DFT results

a photodiode's simulation (drift-diffusion, with HSE06's gap and AMSET on r2SCAN's bands) run on double perovskite tricalcium tungstate, wavelength: 193, thickness: 2000, diameter: 50, bias: 3, gap: HSE06, bands: semilocal finished: photodiode 3 dB bandwidth = 0.89 GHz, quantum efficiency η at λ = 193 nm = 100 %, η × f_3dB = 0.89 GHz, saturation current density J_sat = 141.7 A/cm²
a photodiode's simulation (drift-diffusion, with HSE06's gap and AMSET on r2SCAN's bands) run on Al8Bi8SrBa15O48 (space group F-43m, #216), wavelength: 580, thickness: 500, diameter: 5, bias: 0, gap: HSE06, bands: semilocal finished: photodiode 3 dB bandwidth = 27.32 GHz, quantum efficiency η at λ = 580 nm = 97 %, η × f_3dB = 26.59 GHz, saturation current density J_sat = 2340.8 A/cm²
a photodiode's simulation (drift-diffusion, with HSE06's gap and carriers and r2SCAN+rVV10's spectrum) run on AlGe8Sb (space group Imm2, #44) finished: photodiode 3 dB bandwidth = 94.47 GHz, η × f_3dB = 89.08 GHz, saturation current density J_sat = 38585.0 A/cm², quantum efficiency η at λ = 940 nm = 94 %
a photodiode's simulation (drift-diffusion, with HSE06's gap and AMSET on r2SCAN's bands) run on chalcopyrite AgAlSe2 (space group I-42d), wavelength: 355, thickness: 2000, diameter: 80, bias: 5, gap: HSE06, bands: semilocal finished: photodiode 3 dB bandwidth = 10.37 GHz, quantum efficiency η at λ = 355 nm = 100 %, η × f_3dB = 10.37 GHz, saturation current density J_sat = 628.6 A/cm²
a photodiode's simulation (drift-diffusion from r2SCAN and HSE06, with an input set by hand) run on BeZnO2 (space group P41212, #92), wavelength: 193, thickness: 1200, diameter: 40, bias: 3, gap: HSE06, bands: semilocal, electron mobility: 186 (remark: with an input set by hand) finished: photodiode 3 dB bandwidth = 20.42 GHz, quantum efficiency η at λ = 193 nm = 100 %, η × f_3dB = 20.42 GHz, saturation current density J_sat = 2083.1 A/cm²
a photodiode's simulation (drift-diffusion, with HSE06's gap and AMSET on r2SCAN's bands) run on In3ScNa2K2O8 (space group R-3m, #166), wavelength: 248, thickness: 2000, diameter: 50, bias: 3, gap: HSE06, bands: semilocal finished: photodiode 3 dB bandwidth = 6.43 GHz, quantum efficiency η at λ = 248 nm = 100 %, η × f_3dB = 6.43 GHz, saturation current density J_sat = 482.0 A/cm²
a photodiode's simulation (drift-diffusion, with HSE06's gap and AMSET on r2SCAN's bands) run on HfGe2N4 (space group R-3m), wavelength: 450, thickness: 2000, diameter: 50, bias: 3, gap: HSE06, bands: semilocal finished: photodiode 3 dB bandwidth = 7.34 GHz, quantum efficiency η at λ = 450 nm = 96 %, η × f_3dB = 7.03 GHz, saturation current density J_sat = 1259.3 A/cm²
a photodiode's simulation (drift-diffusion, with HSE06's gap and AMSET on r2SCAN's bands) run on Sn2ThO6 (space group C2/m, #12), wavelength: 248, thickness: 2000, diameter: 80, bias: 5, gap: HSE06, bands: semilocal finished: photodiode 3 dB bandwidth = 2.79 GHz, quantum efficiency η at λ = 248 nm = 98 %, η × f_3dB = 2.72 GHz, saturation current density J_sat = 405.9 A/cm²
a photodiode's simulation (drift-diffusion, with HSE06's gap and carriers and r2SCAN's spectrum) run on InBi3S6 (space group R3m, #160) finished: photodiode 3 dB bandwidth = 4.72 GHz, η × f_3dB = 2.45 GHz, saturation current density J_sat = 1411.6 A/cm², quantum efficiency η at λ = 980 nm = 52 %
a photodiode's simulation (drift-diffusion from r2SCAN and HSE06, with an input set by hand) run on InBiSrBaO6 (space group P21, #4), wavelength: 580, thickness: 500, diameter: 5, bias: 0, gap: HSE06, bands: semilocal, shift: -0.62 (remark: with an input set by hand) finished: photodiode 3 dB bandwidth = 6.19 GHz, quantum efficiency η at λ = 580 nm = 100 %, η × f_3dB = 6.18 GHz, saturation current density J_sat = 933.2 A/cm²
a photodiode's simulation (drift-diffusion, with HSE06's gap and carriers and r2SCAN+rVV10's spectrum) run on RbTaS2 (space group P63/mmc), wavelength: 850, thickness: 1500, diameter: 20, bias: 2, gap: HSE06, bands: hse06 finished: photodiode 3 dB bandwidth = 5.50 GHz, quantum efficiency η at λ = 850 nm = 100 %, η × f_3dB = 5.50 GHz, saturation current density J_sat = 316.9 A/cm²
a photodiode's simulation (drift-diffusion, with HSE06's gap and AMSET on r2SCAN's bands) run on ordered CdSe0.5S0.5 (space group Pna21, #33), wavelength: 405, thickness: 500, diameter: 20, bias: 1.2, gap: HSE06, bands: semilocal finished: photodiode 3 dB bandwidth = 33.44 GHz, quantum efficiency η at λ = 405 nm = 99 %, η × f_3dB = 33.08 GHz, saturation current density J_sat = 5616.0 A/cm²
a photodiode's simulation (drift-diffusion, with HSE06's gap and AMSET on r2SCAN's bands) run on ordered BeSe0.5S0.5 (space group Pmn21, #31), wavelength: 248, thickness: 2000, diameter: 50, bias: 3, gap: HSE06, bands: semilocal finished: photodiode 3 dB bandwidth = 16.95 GHz, quantum efficiency η at λ = 248 nm = 72 %, η × f_3dB = 12.16 GHz, saturation current density J_sat = 1529.0 A/cm²
a photodiode's simulation (drift-diffusion, with HSE06's gap and AMSET on r2SCAN's bands) run on cubic Sn2K2O3, wavelength: 580, thickness: 600, diameter: 10, bias: 0.5, gap: HSE06, bands: semilocal finished: photodiode 3 dB bandwidth = 22.36 GHz, quantum efficiency η at λ = 580 nm = 91 %, η × f_3dB = 20.37 GHz, saturation current density J_sat = 3755.1 A/cm²
a photodiode's simulation (drift-diffusion from r2SCAN and HSE06, with an input set by hand) run on Ga3LaO6 (space group C2/c, #15), wavelength: 213, thickness: 1200, diameter: 40, bias: 3, gap: HSE06, bands: semilocal, electron mobility: 122 (remark: with an input set by hand) finished: photodiode 3 dB bandwidth = 13.54 GHz, quantum efficiency η at λ = 213 nm = 100 %, η × f_3dB = 13.54 GHz, saturation current density J_sat = 2168.2 A/cm²
a photodiode's simulation (drift-diffusion from r2SCAN+rVV10 and HSE06, with an input set by hand) run on MgZnTe2 (space group I-42d), wavelength: 355, thickness: 2000, diameter: 80, bias: 5, gap: HSE06, bands: semilocal, shift: 0.91 (remark: with an input set by hand) finished: photodiode 3 dB bandwidth = 6.33 GHz, quantum efficiency η at λ = 355 nm = 87 %, η × f_3dB = 5.52 GHz, saturation current density J_sat = 853.9 A/cm²
a photodiode's simulation (drift-diffusion, with HSE06's gap and AMSET on r2SCAN's bands) run on NaSbTeO6 (space group P321, #150), wavelength: 248, thickness: 2000, diameter: 80, bias: 5, gap: HSE06, bands: semilocal finished: photodiode 3 dB bandwidth = 6.16 GHz, quantum efficiency η at λ = 248 nm = 100 %, η × f_3dB = 6.16 GHz, saturation current density J_sat = 378.5 A/cm²
a photodiode's simulation (drift-diffusion, with HSE06's gap and carriers and r2SCAN's spectrum) run on InZnCsAs2 (space group I-4m2, #119) finished: photodiode 3 dB bandwidth = 5.79 GHz, η × f_3dB = 0.82 GHz, saturation current density J_sat = 2604.9 A/cm², quantum efficiency η at λ = 940 nm = 14 %
a photodiode's simulation (drift-diffusion, with HSE06's gap and AMSET on r2SCAN's bands) run on Ba3Zr2O7 (space group I4/mmm), wavelength: 193, thickness: 2000, diameter: 80, bias: 5, gap: HSE06, bands: semilocal finished: photodiode 3 dB bandwidth = 2.69 GHz, quantum efficiency η at λ = 193 nm = 100 %, η × f_3dB = 2.69 GHz, saturation current density J_sat = 774.6 A/cm²
a photodiode's simulation (drift-diffusion, with HSE06's gap and AMSET on r2SCAN's bands) run on CuBSe2 (space group Pna21), wavelength: 355, thickness: 2000, diameter: 80, bias: 5, gap: HSE06, bands: semilocal finished: photodiode 3 dB bandwidth = 9.48 GHz, quantum efficiency η at λ = 355 nm = 100 %, η × f_3dB = 9.48 GHz, saturation current density J_sat = 695.4 A/cm²
a photodiode's simulation (drift-diffusion, with HSE06's gap and AMSET on r2SCAN's bands) run on Ga2In2AsP3 (space group C2, #5), wavelength: 670, thickness: 2000, diameter: 20, bias: 3, gap: HSE06, bands: semilocal finished: photodiode 3 dB bandwidth = 34.45 GHz, quantum efficiency η at λ = 670 nm = 99 %, η × f_3dB = 34.10 GHz, saturation current density J_sat = 4691.3 A/cm²
a photodiode's simulation (drift-diffusion, with HSE06's gap and AMSET on r2SCAN's bands) run on IrZnSbSeS (space group Pca21, #29), wavelength: 430, thickness: 500, diameter: 20, bias: 1.2, gap: HSE06, bands: semilocal finished: photodiode 3 dB bandwidth = 8.17 GHz, quantum efficiency η at λ = 430 nm = 100 %, η × f_3dB = 8.17 GHz, saturation current density J_sat = 1422.9 A/cm²
a photodiode's simulation (drift-diffusion, with HSE06's gap and carriers and r2SCAN's spectrum) run on Bi2Al4InSb3 (space group I-4m2, #119) finished: photodiode 3 dB bandwidth = 57.23 GHz, η × f_3dB = 57.06 GHz, saturation current density J_sat = 14259.0 A/cm², quantum efficiency η at λ = 940 nm = 100 %
a photodiode's simulation (drift-diffusion from r2SCAN and HSE06, with an input set by hand) run on lanthanum gallium garnet (space group Ia-3d, #230), wavelength: 213, thickness: 1200, diameter: 40, bias: 3, gap: HSE06, bands: semilocal, shift: 0.72 (remark: with an input set by hand) finished: photodiode 3 dB bandwidth = 7.07 GHz, quantum efficiency η at λ = 213 nm = 96 %, η × f_3dB = 6.77 GHz, saturation current density J_sat = 1902.3 A/cm²
a photodiode's simulation (drift-diffusion from r2SCAN+rVV10 and HSE06, with an input set by hand) run on GaInSe3 (space group Cm, #8), wavelength: 980, thickness: 1500, diameter: 20, bias: 2, gap: HSE06, bands: hse06, shift: -0.5 (remark: with an input set by hand) finished: photodiode 3 dB bandwidth = 2.24 GHz, quantum efficiency η at λ = 980 nm = 82 %, η × f_3dB = 1.85 GHz, saturation current density J_sat = 344.4 A/cm²
a photodiode's simulation (drift-diffusion, with HSE06's gap and carriers and r2SCAN's spectrum) run on BiAl3In2Sb4 (space group R3m, #160), wavelength: 940, thickness: 800, diameter: 10, bias: 2.8, gap: HSE06, bands: hse06 finished: photodiode 3 dB bandwidth = 95.66 GHz, quantum efficiency η at λ = 940 nm = 83 %, η × f_3dB = 79.20 GHz, saturation current density J_sat = 35317.9 A/cm²
a photodiode's simulation (drift-diffusion, with HSE06's gap and AMSET on r2SCAN's bands) run on In4Sc2Na3K3O12 (space group C2/m, #12), wavelength: 248, thickness: 2000, diameter: 50, bias: 3, gap: HSE06, bands: semilocal finished: photodiode 3 dB bandwidth = 6.28 GHz, quantum efficiency η at λ = 248 nm = 100 %, η × f_3dB = 6.28 GHz, saturation current density J_sat = 502.6 A/cm²
a photodiode's simulation (drift-diffusion, with HSE06's gap and carriers and r2SCAN's spectrum) run on CdHgSi2As4 (space group I-4, #82), wavelength: 940, thickness: 600, diameter: 5, bias: 1.2, gap: HSE06, bands: hse06 finished: photodiode 3 dB bandwidth = 61.14 GHz, quantum efficiency η at λ = 940 nm = 67 %, η × f_3dB = 41.11 GHz, saturation current density J_sat = 28479.3 A/cm²
a photodiode's simulation (drift-diffusion, with HSE06's gap and AMSET on r2SCAN's bands) run on MgIn2S4 (space group Fd-3m), wavelength: 355, thickness: 2000, diameter: 50, bias: 3, gap: HSE06, bands: semilocal finished: photodiode 3 dB bandwidth = 1.15 GHz, quantum efficiency η at λ = 355 nm = 85 %, η × f_3dB = 0.97 GHz, saturation current density J_sat = 238.9 A/cm²
a photodiode's simulation (drift-diffusion, with HSE06's gap and AMSET on r2SCAN's bands) run on TmKO2 (space group P63/mmc, #194), wavelength: 213, thickness: 1200, diameter: 40, bias: 3, gap: HSE06, bands: semilocal finished: photodiode 3 dB bandwidth = 7.73 GHz, quantum efficiency η at λ = 213 nm = 99 %, η × f_3dB = 7.67 GHz, saturation current density J_sat = 1826.6 A/cm²
a photodiode's simulation (drift-diffusion, with HSE06's gap and AMSET on r2SCAN's bands) run on calcium tellurate (space group Pbcn, #60) finished: photodiode 3 dB bandwidth = 3.15 GHz, η × f_3dB = 3.15 GHz, saturation current density J_sat = 217.6 A/cm², quantum efficiency η at λ = 193 nm = 100 %
a photodiode's simulation (drift-diffusion, with HSE06's gap and AMSET on r2SCAN's bands) run on CdGeSe3 (space group C222, #21), wavelength: 470, thickness: 500, diameter: 20, bias: 1.2, gap: HSE06, bands: semilocal finished: photodiode 3 dB bandwidth = 25.18 GHz, quantum efficiency η at λ = 470 nm = 99 %, η × f_3dB = 24.90 GHz, saturation current density J_sat = 4147.9 A/cm²